## Cs2MgSe2 in Ibam
r2SCAN+rVV10 results
nearest neighbours (Mg–Se): 2.59 Å
nearest neighbours (Cs–Se): 3.62 Å

## Sr8Au3In4N5 in Immm
r²SCAN results
nearest neighbours (Au–N): 1.97 Å
nearest neighbours (Sr–N): 2.43 Å
nearest neighbours (In–In): 3.13 Å

## MnPt5Se in P4/mmm
r²SCAN results
nearest neighbours (Pt–Se): 2.62 Å
nearest neighbours (Mn–Pt): 2.77 Å
nearest neighbours (Pt–Pt): 2.77 Å

## Ca3Ga in P42/n
r²SCAN results
nearest neighbours (Ca–Ga): 3.17 Å

## Ca2TiGeO6 in P4/mmm
r²SCAN results
nearest neighbours (Ge–O): 1.85 Å
nearest neighbours (Ti–O): 1.91 Å
nearest neighbours (Ca–O): 2.67 Å

## Nb2Ni3Pt3 in R32
r²SCAN results
nearest neighbours (Ni–Pt): 2.45 Å
nearest neighbours (Nb–Ni): 2.66 Å

## Fr4AuI3 in Cmmm
r2SCAN+rVV10 results
nearest neighbours (Fr–Au): 3.73 Å
nearest neighbours (Fr–I): 3.84 Å

## Ba8FeNb6O24 in C2/m
r2SCAN+U results
nearest neighbours (Nb–O): 1.84 Å
nearest neighbours (Fe–O): 2.13 Å
nearest neighbours (Ba–O): 2.71 Å

## Rb2UTe4 in I4/mmm
r2SCAN+rVV10 results
nearest neighbours (U–Te): 2.87 Å
nearest neighbours (Rb–Te): 3.63 Å

## K3Br2F in Pnma
r2SCAN+rVV10 results
nearest neighbours (K–F): 2.45 Å
nearest neighbours (K–Br): 3.28 Å

## Au2InGa in C2/m
r²SCAN results
nearest neighbours (Au–Ga): 2.65 Å
nearest neighbours (Au–In): 2.85 Å

## K4Tb3HoS8 in R-3m
r2SCAN+rVV10 results
nearest neighbours (Ho–S): 2.75 Å
nearest neighbours (Tb–S): 2.76 Å
nearest neighbours (K–S): 3.16 Å